DFT results

Calculations on 6 ML WS2 with layer sequence (AbA)(BcB)(CaC)(AbA)(BcB)(CaC) (site order: bottom to top, uppercase = anion) with rev-vdW-DF2 (remark: not checked against measurements) yield an energy of the valence band top measured from the vacuum level above of -5.454 eV and a CBM vs. vacuum (top surface) of -4.480 eV.

Calculations on a 5-layer stack of BN in Ab Bc Ca Bc Ca stacking (site order: bottom to top, uppercase = anion) with rev-vdW-DF2 (remark: not checked against measurements) yield an energy of the valence band top measured from the vacuum level above of -5.763 eV and a CBM vs. vacuum (top surface) of -1.631 eV.

Calculations on monolayer α-In2Se3 (relaxed from an initially polar configuration at a biaxial strain of -2%, lower cations in fourfold and upper cations in sixfold coordination) with PBEsol (remark: not checked against measurements; another form is lower than the polar one) yield an energy of the valence band top measured from the vacuum level above of -6.196 eV and a CBM vs. vacuum (top surface) of -5.367 eV.

Calculations on a parallel bilayer of InSe in AbbA BccB stacking (sites lettered from the bottom, anions in capitals) with LDA (remark: not checked against measurements) yield an energy of the valence band top measured from the vacuum level above of -5.798 eV and a CBM vs. vacuum (top surface) of -4.731 eV.

With r2SCAN+rVV10, we obtain for an 8-layer stack of H-MoTe2 in AbA BcB CaC AbA BcB CaC AbA BcB stacking (sites lettered from the bottom, anions in capitals) (remark: not checked against measurements) an energy of the valence band top at the Gamma point measured from the vacuum level above of -5.064 eV, a projected weight of the highest-energy valence band state on layer 1 from the bottom of 0.00 %, a projected weight of the highest-energy valence band state on layer 2 from the bottom of 0.00 %, a projected weight of the highest-energy valence band state on layer 3 from the bottom of 0.00 %, a projected weight of the highest-energy valence band state on layer 4 from the bottom of 0.00 % and a projected weight of the highest-energy valence band state on layer 5 from the bottom of 3 %.

Calculations on WSe2 (4 ML, layer sequence AbA BcB CbC AcA) (site order: bottom to top, uppercase = anion) with LDA (remark: not checked against measurements) yield an energy of the valence band top measured from the vacuum level above of -5.028 eV and a CBM vs. vacuum (top surface) of -4.025 eV.

Calculations on an α-In2Se3-type monolayer of In2S3 (at +2% biaxial strain, relaxed from a polar start, fourfold metal below and sixfold above) with HSE06 on r2SCAN+rVV10 geometries (remark: not checked against measurements) yield a VBM with respect to the top-side vacuum level (at 0.35 of the way from Γ to M) of -7.814 eV and a Γ-point CB edge position vs. top vacuum level of -5.841 eV.

With r2SCAN+rVV10, we obtain for a 5-layer stack of MoS2 in AbA BaB AcA BaB AbA stacking (sites lettered from the bottom, anions in capitals) (remark: not checked against measurements) an energy of the valence band top at the Gamma point measured from the vacuum level above of -5.494 eV, a projected weight of the highest-energy valence band state on layer 1 from the bottom of 4 %, a projected weight of the highest-energy valence band state on layer 2 from the bottom of 24 %, a projected weight of the highest-energy valence band state on layer 3 from the bottom of 44 %, a projected weight of the highest-energy valence band state on layer 4 from the bottom of 24 % and a projected weight of the highest-energy valence band state on layer 5 from the bottom of 4 %.

Calculations on 4L-MoSe2 in the AbA-BcB-CbC-BaB configuration (site order: bottom to top, uppercase = anion) with LDA (remark: not checked against measurements) yield an energy of the valence band top measured from the vacuum level above of -5.262 eV and a CBM vs. vacuum (top surface) of -4.417 eV.

With r2SCAN+rVV10, we obtain for the AbA BaB AbA configuration of a WSe2/MoSe2/WSe2 heterostack (bottom → top) (stacking notation starts at the bottom, capitals mark anions, common in-plane lattice imposed on the layers) (remark: not checked against measurements) an energy of the valence band top at the Gamma point measured from the vacuum level above of -5.203 eV, a projected weight of the highest-energy valence band state on layer 1 from the bottom of 24 %, a projected weight of the highest-energy valence band state on layer 2 from the bottom of 52 %, a projected weight of the highest-energy valence band state on layer 3 from the bottom of 24 %, a conduction band edge at K with respect to the vacuum level above the slab of -3.971 eV and a fraction of the CBM state localized on layer 1 from the bottom of 0.00 %.

With rev-vdW-DF2 with spin-orbit coupling, we obtain for a monolayer of HfSe2 stacked on an identically oriented ZrSe2 monolayer in the AbC BcA arrangement (stacking notation starts at the bottom, capitals mark anions, common in-plane lattice imposed on the layers) (remark: not checked against measurements; rough, as the gap is nearly or fully closed) an energy of the valence band top at the Gamma point measured from the vacuum level above of -5.479 eV, a projected weight of the highest-energy valence band state on layer 1 from the bottom of 50 %, a projected weight of the highest-energy valence band state on layer 2 from the bottom of 50 %, a CB edge position (M point) vs. top vacuum level of -5.368 eV, a fraction of the CBM state localized on layer 1 from the bottom of 82 % and a fraction of the CBM state localized on layer 2 from the bottom of 18 %.

Calculations on single-layer HfSe2 stacked on single-layer GaSe in the parallel AbbA BcA arrangement (stacking notation starts at the bottom, capitals mark anions, common in-plane lattice imposed on the layers) with rev-vdW-DF2 with spin-orbit coupling (remark: not checked against measurements) yield an energy of the valence band top at the Gamma point measured from the vacuum level above of -5.555 eV, a projected weight of the highest-energy valence band state on layer 1 from the bottom of 1 %, a projected weight of the highest-energy valence band state on layer 2 from the bottom of 99 %, a CB edge position (M point) vs. top vacuum level of -5.168 eV, a fraction of the CBM state localized on layer 1 from the bottom of 1 % and a fraction of the CBM state localized on layer 2 from the bottom of 99 %.